crystal	symmetry	case	functional	remark	result
FeGa3	P42/mnm	holes	r2SCAN + SOC	The undoped crystal's own electrons and holes change the coefficient by 10 μV/K or more up to 10¹⁹ per cm³ at 600 K and up to 10²⁰ at 900 K, and the second set's often at heavier doping and lower temperature too. Those values, of which some even have their sign reversed, hang on the gap, and on giving electrons and holes the same relaxation time. HSE06 gives these bands a gap of 0.94 eV	Seebeck coefficient S at T = 300 K and doping concentration 1e+18 cm⁻³ 650 μV K⁻¹; Seebeck coefficient S at T = 300 K and doping concentration 1e+19 cm⁻³ 451 μV K⁻¹; Seebeck coefficient S at T = 300 K and doping concentration 1e+20 cm⁻³ 256 μV K⁻¹; Seebeck coefficient S at T = 300 K and doping concentration 1e+21 cm⁻³ 90 μV K⁻¹
orthorhombic Ag₂SnGeS₄	Pmn2₁	-	r2SCAN + SOC	-	σaa/τ at zero doping and T = 900 K 0.00091 ×10¹⁸ per Ω m s; relaxation-time-normalized electrical conductivity of the undoped crystal parallel to the b axis at 900 K 0.00015 ×10¹⁸ per Ω m s; conductivity-to-relaxation-time ratio (undoped, c direction, 900 K) 0.00019 ×10¹⁸ per Ω m s
orthorhombic platinum digermanide	Pnnm	-	r2SCAN	-	relative increase in electrical resistivity with temperature at 300 K 0.36 % per K; ρ(77 K) 4.9 μΩ·cm; lowest 8 nm nanowire resistivity among the three axes at 300 K 31 μΩ·cm; current-weighted electron mean free path at 300 K 7.0 nm; Drude relaxation time at 300 K 9.4 fs; κel at 300 K from the Wiedemann–Franz relation 27 W m⁻¹ K⁻¹
FeOCl-type zirconium nitride iodide	-	-	r2SCAN + SOC	-	Seebeck coefficient at zero doping and 900 K with 1/τ(E) ∝ DOS(E) -289 μV K⁻¹
AuAl	Pnma	Al 2p core level, reference: aluminium, in space group 225	r2SCAN	-	binding energy below the Fermi energy 73.28 eV; core-level shift 0.58 eV; initial-state term of the binding energy shift ΔEB 0.47 eV; BE shift due to core-hole screening 0.11 eV
monoclinic Ag₂CdSnSe₃S	Cm	-	r2SCAN + SOC	The undoped crystal's own electrons and holes change the coefficient by 10 μV/K or more up to 10¹⁹ per cm³ at 600 K and up to 10²⁰ at 900 K, and the second set's often at heavier doping and lower temperature too. Those values, of which some even have their sign reversed, hang on the gap, and on giving electrons and holes the same relaxation time. r2SCAN usually makes a gap too narrow. HSE06 gives these bands a gap of 0.81 eV	thermoelectric power of the undoped crystal along its lowest-resistivity direction at 300 K -216 μV K⁻¹; thermoelectric power of the undoped crystal along its lowest-resistivity direction at 600 K -112 μV K⁻¹; thermoelectric power of the undoped crystal along its lowest-resistivity direction at 900 K -69 μV K⁻¹; undoped Seebeck coefficient along the second-best conducting direction at 300 K -439 μV K⁻¹; undoped Seebeck coefficient along the second-best conducting direction at 600 K -216 μV K⁻¹; undoped Seebeck coefficient along the second-best conducting direction at 900 K -146 μV K⁻¹
stannite Cu₂ZnSiTe₄	I4̄2m	absolute temperature 300 K	r2SCAN+rVV10	-	frequency at which the normalised accumulated lattice thermal conductivity reaches 50% 35 cm-1; frequency at which the normalised accumulated lattice thermal conductivity reaches 90% 77 cm-1
Cr4OF11	C2	-	r2SCAN+U	-	average phonon frequency of the Cr atoms 335 cm-1; average phonon frequency of the O atoms 388 cm-1; average phonon frequency of the F atoms 335 cm-1